Calculated properties

At the r²SCAN level, LiBeP (P4/nmm) (300 K) shows a cubic force at classical thermal amplitudes (% of harmonic) of 19, a percentage contribution of four-phonon processes to the scattering of heat-carrying phonons of 15 and a percentage of κ_lat carried by phonon coherences of 3. At the HSE06 level, the In 3d5/2 core level of InAl2Sb3 (Cc) shows a core-level binding energy referenced to the VBM of 441.37 eV.